Formula  Space group  Method  Result
monoclinic InHfF5  No. 14  DFT (r2SCAN)  VB1–VB2 splitting 0.00 eV
trigonal Na3Li4Sn2  No. 164  DFT (r2SCAN)  CIELAB lightness 62; CIELAB a* 16; CIELAB b* -6; CIELAB chroma 17